DFT results

[N12] MoAu2 in Cmcm: ΔH_f = 0.30 eV per atom
[TPSS] SrAg₂SnS₄ in I222 (remark: doubtful: it includes the strain energy of another functional's geometry): ΔH_f = -0.74 eV per atom